Simulation summary

formula  case  functional  remark  result
polar orthorhombic (Pca21) ZrO2 with N on 1.56% of the anion sites and Cl on 1.56% of the anion sites  stress-free, Zr32O62NCl cell, single domain, axis 1 the long one and 3 along the polarization as counted from fluorite  DFT (LDA)  not checked against measurements  piezoelectric coefficient d33 -3.4 pm/V; piezoelectric coefficient d31 -0.8 pm/V; piezoelectric coefficient d32 -2.9 pm/V; piezoelectric coefficient d15 -2.2 pm/V; piezoelectric coefficient d24 8.9 pm/V; thin-film piezoelectric coefficient d33,f along c, substrate-clamped -4.73 pm/V
wurtzite ZnO with Y on 4.17% of the cation sites and compensating vacancies on 2.08% of the cation sites  stress-free, one quasi-random Zn45Y2O48 cell, single domain  DFT-PBEsol  the same calculation in r2SCAN+rVV10 missed its lab check  piezoelectric coefficient d33 12.5 pm/V; piezoelectric coefficient d31 -5.9 pm/V; piezoelectric coefficient d15 -12.6 pm/V; thin-film piezoelectric coefficient d33,f along c, substrate-clamped 6.67 pm/V
polar orthorhombic (Pca21) HfO2 with Y on 6.25% of the cation sites and W on 3.12% of the cation sites  stress-free, one quasi-random Hf29Y2WO64 cell, single domain, axis 1 the long one and 3 along the polarization as counted from fluorite  DFT-PBEsol  not checked against measurements  piezoelectric coefficient d33 -2.1 pm/V; piezoelectric coefficient d31 -3.2 pm/V; piezoelectric coefficient d32 -1.9 pm/V; piezoelectric coefficient d15 -2.6 pm/V; piezoelectric coefficient d24 7.9 pm/V; thin-film piezoelectric coefficient d33,f along c, substrate-clamped -3.69 pm/V
polar orthorhombic (Pca21) ZrO2 with Tb on 18.8% of the cation sites and compensating vacancies on 4.69% of the O sites  stress-free, one quasi-random Zr26Tb6O61 cell, single domain, axis 1 the long one and 3 along the polarization as counted from fluorite  DFT-HSE06  not checked against measurements; the polar phase is strongly distorted; a more distorted form of the stress-free polar phase is lower  piezoelectric coefficient d33 -0.1 pm/V; piezoelectric coefficient d31 1.0 pm/V; piezoelectric coefficient d32 -1.3 pm/V; piezoelectric coefficient d15 2.9 pm/V; piezoelectric coefficient d24 11.4 pm/V; thin-film piezoelectric coefficient d33,f along c, substrate-clamped -0.30 pm/V
polar orthorhombic ZrO2 (space group Pca2_1) with 6.25% of the cations replaced by Mg and 12.5% by Ta  σ = 0, Zr26Ta4Mg2O64 SQS (one configuration), monodomain, direction 1 = longest axis, direction 3 = +P defined from the fluorite structure  DFT-PBEsol  not checked against measurements  piezoelectric coefficient d33 -2.5 pm/V; piezoelectric coefficient d31 -4.1 pm/V; piezoelectric coefficient d32 -2.7 pm/V; piezoelectric coefficient d15 -3.5 pm/V; piezoelectric coefficient d24 10.1 pm/V; thin-film piezoelectric coefficient d33,f along c, substrate-clamped -4.51 pm/V
polar orthorhombic (Pca21) Hf0.5Zr0.5O2 with Ge on 6.25% of the cation sites and Ce on 6.25% of the cation sites  stress-free, one quasi-random Hf14Zr14Ge2Ce2O64 cell, single domain, axis 1 the long one and 3 along the polarization as counted from fluorite  DFT-HSE06  not checked against measurements; uncertain, as one strain is very soft  piezoelectric coefficient d33 -2.7 pm/V; piezoelectric coefficient d31 -8.4 pm/V; piezoelectric coefficient d32 -1.8 pm/V; piezoelectric coefficient d15 -14.4 pm/V; piezoelectric coefficient d24 14.5 pm/V
Hf0.5Zr0.5O2 (polar orthorhombic, No. 29) doped with Y on 3.12% of cation sites and F on 1.56% of anion sites  σ = 0, Zr16Hf15YO63F SQS (one configuration), monodomain, direction 1 = longest axis, direction 3 = +P defined from the fluorite structure  DFT-r2SCAN  not checked against measurements  piezoelectric coefficient d33 -1.7 pm/V; piezoelectric coefficient d31 -3.6 pm/V; piezoelectric coefficient d32 -2.3 pm/V; piezoelectric coefficient d15 -3.4 pm/V; piezoelectric coefficient d24 7.5 pm/V; thin-film piezoelectric coefficient d33,f along c, substrate-clamped -3.47 pm/V